DFT results

formula, space group, case, method, remark, result
Y2Sc5AlN8, "P4/mmm, no. 123", -, r²SCAN, -, reciprocal of the direction-averaged inverse hole effective mass 0.368 m0; Hill-averaged shear modulus GH 147.9 GPa; E_VRH 355.9 GPa; elastic stiffness coefficient c11 366.2 GPa; elastic stiffness coefficient c12 99.57 GPa
Ge4SSe3, Pm, +1% uniaxial strain along [010], GGA-PBE, doubtful, reciprocal of the direction-averaged inverse hole effective mass 0.526 m0
Cd2HgTe3, "I-4m2, no. 119", "(001)-plane biaxial strain: -2.4%, cell clamped out of plane", PET-OMAD-S (machine-learned potential), without LO-TO splitting, top zone-centre optical mode 160 cm-1
MnO, "R-3m, no. 166", -, GGA-PBE, -, net magnetic moment μ 0.0 μ_B/atom
LiInHf2O6, "Pmm2, no. 25", -, GGA-PBEsol, doubtful, reciprocal of the direction-averaged inverse hole effective mass 3.617 m0
laitakarite (Bi4Se3), -, (0001) in-plane biaxial strain of +0.8%, PBE+D3(BJ), -, lattice strain perpendicular to the (0001) planes -0.994 %
Ge2Sc2S5, "P-3m1, no. 164", -, HSE, -, theoretical lowest direct band-gap energy E_dir 1.370 eV
lithium niobate-type TiFeO3, -, pressure: 5 GPa, revPBE, doubtful, density of states within about 0.2 eV of the Fermi energy 0.356 states/eV per atom; spin polarization near EF -100 %
In2Al4As4BiP, "P3m1, no. 156", pressure: 6 GPa, DFT-LDA, -, theoretical energy gap 0.0 eV
ordered In0.5Ga0.5P, "P3m1, no. 156", (0001) in-plane biaxial strain of +1.2%, GGA-PBEsol, -, volume 23 A^3/atom
C15 ZrMn2, "Fd-3m, no. 227", -, MACE-MPA-0 (machine-learned potential), -, volume 15 A^3/atom
SnSSe, "Cc, no. 9", uniaxial strain ε = -1.6% along [010], r²SCAN, -, lattice parameter a 8.419 Å; unit cell dimension b 8.395 Å; c-axis lattice parameter 6.583 Å; theoretical density 4.178 g/cm3; average nearest-neighbor distance 2.458 Å; d_min(Se–first shell) 2.539 Å
NaV2S4, "P2/m, no. 10", keeping the NaCr2S4 lattice, GGA-PBEsol, -, density of states within about 0.2 eV of the Fermi energy 0.920 states/eV per atom; spin polarization near EF 92.32 %; maximum local spin moment 1.578 Bohr magnetons
ordered W0.5Mo0.5S2, -, "free-standing 2D crystal, uniaxial strain of +3% in the sheet plane, transverse to the shortest primitive vector", DFT-LDA, without LO-TO splitting, top zone-centre optical mode 460 cm-1
In2GaNAs2, "Imm2, no. 44", -, GGA-PBEsol, -, theoretical density 5.961 g/cm3; average nearest-neighbor distance 2.345 Å; lattice parameter a 3.881 Å; unit cell dimension b 3.991 Å; c-axis lattice parameter 16.66 Å; N-site bond length averaged over the 4 nearest neighbours 2.194 Å
ordered W0.25Mo0.75Se2, "Pmm2, no. 25", (010) in-plane biaxial strain of +1.5%, GFN1-xTB (tight binding), doubtful: it relaxed to a cell whose proportions differ from the given one's by over 8%, theoretical lowest direct band-gap energy E_dir 1.099 eV
Hf2WMoO8, "Cmmm, no. 65", -, DFT-LDA, -, net magnetic moment μ 0.2 μ_B/atom
ordered ReS0.5Se1.5, -, free-standing 2D crystal, r²SCAN, doubtful, workfunction 4.2 eV
ScZrCo4, "F-43m, no. 216", -, GGA-PBEsol, -, theoretical energy gap 0.0 eV
Ba2FeVO6, "Pmm2, no. 25", -, GGA-PBEsol, -, net magnetic moment μ 0.4 μ_B/atom
PbZrSe3, "P4mm, no. 99", -, GGA-PBE, doubtful, electron effective mass 0.47 m0
In3Al2BN6, P31m, +1% uniaxial strain along [0001], GGA-PBE, doubtful, static dielectric constant 14
GeSi3, Cm, -1% uniaxial strain along [001], RPBE, -, reciprocal of the direction-averaged inverse hole effective mass 0.269 m0
GdHf2Ge2, "I4/mmm, no. 139", -, LDA (VWN), -, theoretical energy gap 0.0 eV